Simulation summary

Formula	Space group	Case	Theory	Remark	Result
HfSiO4	I41/amd	Mn_{Hf}, charge +1, spin 2, about Cs symmetry, nucleus: Si with 4 O at 1.59 to 1.64 Å, 2.64 Å from the atom with the most spin	HSE06 hybrid DFT	the ground state is unsure	integrated spin magnetization in the atom's Voronoi volume 0.004 electrons; spin-up minus spin-down s occupation in the atom's PAW sphere 0.002 electrons; spin-up minus spin-down p occupation in the atom's PAW sphere 0.002 electrons; d-orbital spin population in the atom's PAW sphere 0.001 electrons
wurtzite GaN	P63mc	nearest-neighbor Cd_{Ga}–Cd_{Ga} pair, charge +1, spin 3/2, about C1 symmetry, nucleus: Cd with 4 N at 2.11 to 2.19 Å, part of the defect, 2.14 Å from the atom with the most spin	HSE06 hybrid DFT	-	integrated spin magnetization in the atom's Voronoi volume 0.066 electrons; spin-up minus spin-down s occupation in the atom's PAW sphere -0.031 electrons; spin-up minus spin-down p occupation in the atom's PAW sphere 0.038 electrons; d-orbital spin population in the atom's PAW sphere 0.076 electrons; f-projected spin magnetization within the atom's PAW sphere 0.006 electrons
Si-I	-	nearest-neighbor Ga_{Si}–Se_{Si} pair, charge 0, spin 1/2, about C3v symmetry, nucleus: Si with 4 Si at 2.35 to 2.36 Å, 3.72 Å from the atom with the most spin, mean of 6 alike	HSE06 hybrid DFT	probably depends on the cell's size	integrated spin magnetization in the atom's Voronoi volume 0.013 electrons; spin-up minus spin-down s occupation in the atom's PAW sphere 0.002 electrons; spin-up minus spin-down p occupation in the atom's PAW sphere 0.001 electrons; d-orbital spin population in the atom's PAW sphere 0.001 electrons
zinc-blende GaAs	-	nearest-neighbor Ga_{As}–Ga_{As} pair, charge +1, spin 1/2, about Cs symmetry, nucleus: Ga with 2 As at 2.42 Å and 2 Ga at 2.43 to 2.63 Å, 2.63 Å from the atom with the most spin	HSE06 hybrid DFT	the ground state is unsure	integrated spin magnetization in the atom's Voronoi volume 0.003 electrons; spin-up minus spin-down s occupation in the atom's PAW sphere -0.003 electrons; spin-up minus spin-down p occupation in the atom's PAW sphere -0.001 electrons; d-orbital spin population in the atom's PAW sphere 0.003 electrons
zinc-blende SiC	-	nearest-neighbor P_{Si}–V_{Si} pair, 3C polytype, charge -1, spin 1, about Cs symmetry, nucleus: Si with 4 C at 1.82 to 1.91 Å, 1.82 Å from the atom with the most spin, mean of 2 alike	DD-PBE0 on HSE06 geometries	-	integrated spin magnetization in the atom's Voronoi volume 0.004 electrons
cubic diamond (C)	-	nearest-neighbor Al_{C}–Mg_{C} pair, charge +1, spin 1, about C3v symmetry, nucleus: C with 4 C at 1.49 to 1.55 Å, 1.49 Å from the atom with the most spin, mean of 3 alike	r²SCAN on HSE06 geometries	-	integrated spin magnetization in the atom's Voronoi volume -0.003 electrons
rutile TiO2	P42/mnm	Mn_{Ti}, charge -2, spin 5/2, about D2h symmetry, nucleus: Ti with 6 O at 1.87 to 1.99 Å, 3.56 Å from the atom with the most spin, mean of 4 alike	DD-PBE0 on HSE06 geometries	-	integrated spin magnetization in the atom's Voronoi volume 0.037 electrons
bixbyite Y2O3	-	Ni_{Y}, charge 0, spin 1/2, on the Y site with 6 O at a mean 2.28 Å, about Ci symmetry, nucleus: Y with 6 O at 2.20 to 2.35 Å, 4.0 Å from the atom with the most spin, mean of 2 alike	HSE06 hybrid DFT	-	integrated spin magnetization in the atom's Voronoi volume 0.002 electrons; spin-up minus spin-down p occupation in the atom's PAW sphere 0.001 electrons; d-orbital spin population in the atom's PAW sphere 0.001 electrons
zinc-blende SiGe	F-43m	interstitial Co, an ordered alloy, charge 0, spin 3/2, about Td symmetry, nucleus: Ge with 4 Si at 2.40 to 2.43 Å and 1 Co at 2.80 Å, 2.8 Å from the atom with the most spin, mean of 6 alike	PBEsol on HSE06 geometries	not a gapped ground state in this method	integrated spin magnetization in the atom's Voronoi volume 0.015 electrons
InGaZnO4	P2/m	nearest-neighbor Li_{Zn}–Zn_{Ga} pair, Ga and Zn ordered in rows, charge +1, spin 3/2, about C1 symmetry, nucleus: Zn with 5 O at 1.94 to 2.20 Å, part of the defect, 5.18 Å from the atom with the most spin	DD-PBE0 on HSE06 geometries	-	integrated spin magnetization in the atom's Voronoi volume -0.004 electrons
zincite (ZnO)	-	nearest-neighbor Cu_{Zn}–Mg_{Zn} pair, charge 0, spin 1/2, about C1 symmetry, nucleus: Cu with 4 O at 1.89 to 2.04 Å, part of the defect and with the most spin	HSE06 hybrid DFT	-	integrated spin magnetization in the atom's Voronoi volume 0.809 electrons; spin-up minus spin-down s occupation in the atom's PAW sphere 0.007 electrons; spin-up minus spin-down p occupation in the atom's PAW sphere 0.009 electrons; d-orbital spin population in the atom's PAW sphere 0.778 electrons
wurtzite AlN	P63mc	Ru_{Al}, charge -1, spin 1, about C3v symmetry, nucleus: Ru with 4 N at 2.11 to 2.13 Å, part of the defect and with the most spin	HSE06 hybrid DFT	the ground state is unsure	integrated spin magnetization in the atom's Voronoi volume 1.470 electrons; spin-up minus spin-down s occupation in the atom's PAW sphere 0.006 electrons; spin-up minus spin-down p occupation in the atom's PAW sphere 0.042 electrons; d-orbital spin population in the atom's PAW sphere 1.248 electrons